DFT results

bixbyite In2O3 (Ia-3), Te on O's site, charge +2, atom: Te with 1 O at 1.97 Å and 5 In at 2.60 to 3.33 Å, part of the defect / r2SCAN ΔSCF (remark: such values missed their lab check, which had only other elements) / Te 3d core-level shift with respect to Te_O in the 0 charge state: 2.35 eV / initial-state term of ΔE_B(Te 3d) (reference: Te on the O site, defect charge 0): 2.15 eV / core-hole screening contribution to the Te 3d binding-energy shift with respect to substitutional Te_O with charge 0: 0.20 eV